DFT results

We ran PET-OMat-S+D3(BJ) (machine-learned potential) on the indium gallium aluminum nitride InGa2Al3N6 [#156] (-2.4% biaxial strain in the (10-10) plane) and found that its ΔE vs. the undeformed cell is 15.50 meV per atom and its average of the two in-plane principal stresses (tension taken as positive) is -9.105 GPa.